Computed values

Calculations on a single Mo adatom on W(110) with Sn in a quarter of its top layer with r2SCAN+rVV10 (remark: the added element's arrangement is assumed) yield an energy change on exchange with a surface atom of -1.927 eV. Calculations on a single Ru adatom on 1.5% biaxially tensile-strained Cu(110) with r2SCAN+rVV10 (remark: the adatom is metastable, as it's lower once it enters or rearranges the surface) yield an energy change on exchange with a surface atom of -0.234 eV. With r2SCAN+rVV10, we obtain for a lone cobalt adatom on a pseudomorphic Cu monolayer film on Mo(110) (remark: the adatom is metastable, as it's lower once it enters or rearranges the surface; it's partly embedded in the top layer; the added element's arrangement is assumed) an energy change on exchange with a surface atom of -0.301 eV. Calculations on a single Mo adatom on the Co(0001) surface whose outermost layer is one-quarter Ga with RPBE (remark: the added element's arrangement is assumed) yield an energy change on exchange with a surface atom of -1.155 eV. Calculations on a Ru monomer on Rh(100) with r2SCAN+rVV10 (remark: the program warned about an electronic state; functionals disagree on its spin) yield an energy change on exchange with a surface atom of -0.131 eV. With r2SCAN+rVV10, we obtain for a single Ru adatom on Ta(110) with Cu in a quarter of its top layer (remark: the added element's arrangement is assumed) an energy change on exchange with a surface atom of -1.099 eV.